First-principles data

Within DFT-PBEsol, LaLuO3 (space group P-6m2, No. 187) is found to have a ΔEf of -3.32 eV atom⁻¹.